Crystal & Symmetry & Case & Method & Hole mass (harmonic mean over directions) [m_e] \\
\hline
SnGe2SiO8 & Imm2 & at 12 GPa & DFT (PBEsol) & 1.245 \\